Computed values

According to r²SCAN, Ga<sub>3</sub>CuAgNi<sub>3</sub> (Pmm2, No. 25) (under 12 GPa) has a volume of 12 Å³/atom.
According to PET-OMat-S (machine-learned potential), La<sub>2</sub>AsSe (Fmmm, No. 69) has a shear modulus (Hill average) of 34.51 GPa, a Young's modulus (Hill average) of 88.07 GPa, a highest zone-centre vibration of the computed cell of 170.7 cm⁻¹, an energy relative to the Pmmn order of -1.398 meV/atom, a Poisson's ratio (Hill average) of 0.276 and a longitudinal speed of sound in a polycrystal of 4.253 km/s.
At the SevenNet-0 (machine-learned potential) level, NbHfSrNaO<sub>6</sub> (F-43m, No. 216) shows a formation energy of -2.9 eV/atom.
At the HSE12s level, Cd2Ge3 (C2/m) shows a volume of 21 Å³/atom.